Simulation summary

## CrP (P63/mmc)
r²SCAN results
net moment: 1.44 μB per atom

## Li2MnF6 (P42/mnm)
PBE results
remark: doubtful: it includes the strain energy of another functional's geometry
energy of formation: -2.64 eV per atom